| compound | case | functional | minimum bond distance r_min(C–H) [angstrom] | C-H bond length (max) [angstrom] | interatomic distance between bonded C and N atoms [angstrom] | vertical offset Δz from the highest non-H atom of the pre-adsorption surface [angstrom] |
|---|---|---|---|---|---|---|
| bare Mo(110) slab | C atom (bonded to 3 H and N; one of 4 alike) of intact adsorbed Hf(NEtMe)4, coverage 0.65 per nm² | r2SCAN+rVV10 | 1.09 | 1.10 | 1.47 | 2.9 |